DFT results

Formula	Symmetry	Functional	Remark	Result
La2Ir2Au	Immm	rev-vdW-DF2	doubtful: it includes the strain energy of another functional's geometry	formation enthalpy -0.71 eV/atom
RbNaTeI6	P312	r²SCAN	without LO-TO splitting	highest Γ-point phonon frequency 166 1/cm
HfSc2Ru3	P4/mmm	MS1	-	density of states within about 0.2 eV of the Fermi energy 0.535 states/eV per atom
ordered Ga1.5Al0.5AsBi	Cmm2	GGA-PBEsol	-	formation enthalpy -0.08 eV/atom